Simulation summary

Calculations on an In atom (with a share of the trapped electrons; neighbours O at 2.12, 2.19, 2.20, 2.28 and 2.28 Å; nearest metal In at 2.96 Å; 2.07 Å from the defect) at an O vacancy holding one H (charge -1; as H on metal; the missing O was bonded to 3 In; nearest metals In at 1.6 Å, In at 2.1 Å, In at 2.2 Å, Ga at 2.9 Å and Ga at 3.5 Å) in InGaZnO<sub>4</sub> quenched into the amorphous state at 3 K ps⁻¹ with r²SCAN (remark: a learned potential made the glass; metals trap two of the electrons, and in HSE06 such forms are almost never as stable as charge +1) yield an excess s-electron population in the atomic sphere over that of the same atom in the absence of the defect of 0.05.